Calculated properties

According to DD-RSH-CAM, palladium at an interstitial site (Pd_i) in alpha-Al2O3 in No. 167 (remark: the guest may have taken a host atom's site) has a nearest-neighbour Pd–O distance, charge state +4 of 1.92 Å and a nearest-neighbour Pd–O distance, charge state +3 of 1.95 Å.

At the HSE06 hybrid DFT level, palladium at an interstitial site (Pd_i) in low quartz (O2Si) shows a nearest-neighbour Pd–O distance, charge state +2 of 2.10 Å, a nearest-neighbour Pd–O distance, charge state +1 of 2.12 Å, a nearest-neighbour Pd–O distance, charge state 0 of 2.29 Å, a nearest-neighbour Pd–Si distance, charge state -1 of 2.24 Å and a nearest-neighbour Pd–Si distance, charge state -2 of 2.24 Å.

According to r2SCAN meta-GGA, a palladium-on-silicon substitution (PdSi) in sinoite (N2OSi2) has a nearest-neighbour Pd–O distance, charge state -3 of 2.04 Å, a Δr(Pd) from the lattice site, q = -3 of 0.74 Å, a nearest-neighbour Pd–O distance, charge state -4 of 2.07 Å and a Δr(Pd) from the lattice site, q = -4 of 0.82 Å.

At the HSE06 hybrid DFT level, palladium at an interstitial site (Pd_i) in t-O2Zr shows a nearest-neighbour Pd–O distance, charge state +4 of 1.96 Å, a nearest-neighbour Pd–O distance, charge state +2 of 1.95 Å, a nearest-neighbour Pd–O distance, charge state +1 of 2.13 Å and a nearest-neighbour Pd–O distance, charge state 0 of 2.22 Å.

According to DD-RSH-CAM, a palladium-on-yttrium substitution (PdY) in bixbyite O3Y2 (on the 8a site with 6 O neighbours at a mean 2.28 Å) has a nearest-neighbour Pd–O distance, charge state -2 of 2.43 Å, a Δr(Pd) from the lattice site, q = -2 of 0.00 Å, a nearest-neighbour Pd–O distance, charge state -3 of 2.10 Å and a Δr(Pd) from the lattice site, q = -3 of 1.29 Å.

According to HSE06 hybrid DFT, palladium at an interstitial site (Pd_i) in ferroelectric orthorhombic HfO2 has a nearest-neighbour Pd–O distance, charge state +4 of 1.93 Å, a nearest-neighbour Pd–O distance, charge state +2 of 1.93 Å, a nearest-neighbour Pd–O distance, charge state +1 of 2.03 Å, a nearest-neighbour Pd–O distance, charge state 0 of 2.16 Å, a nearest-neighbour Pd–O distance, charge state -2 of 2.29 Å and a nearest-neighbour Pd–O distance, charge state -4 of 2.12 Å.

According to DD-RSH-CAM, palladium at an interstitial site (Pd_i) in rutile O2Ti has a nearest-neighbour Pd–O distance, charge state +4 of 1.91 Å, a nearest-neighbour Pd–O distance, charge state +3 of 1.91 Å, a nearest-neighbour Pd–O distance, charge state +2 of 1.92 Å, a nearest-neighbour Pd–O distance, charge state +1 of 2.00 Å and a nearest-neighbour Pd–O distance, charge state 0 of 2.10 Å.